## BaGa₃ (#194)
PET-OMat-S (machine-learned potential) results
remark: without LO-TO splitting
highest phonon wavenumber at q = 0 (without LO–TO splitting): 190 cm^-1

## YScIn2N4 (P4mm)
PET-MAD-S 1.6+D3(BJ) (machine-learned potential) results
remark: without LO-TO splitting
highest phonon wavenumber at q = 0 (without LO–TO splitting): 625 cm^-1

## Zr6N5 (C2/m)
PBEsol results
remark: without LO-TO splitting
highest phonon wavenumber at q = 0 (without LO–TO splitting): 556 cm^-1

## SrPdCuAsSb (#129)
PET-OMat-S (machine-learned potential) results
remark: without LO-TO splitting
highest phonon wavenumber at q = 0 (without LO–TO splitting): 185 cm^-1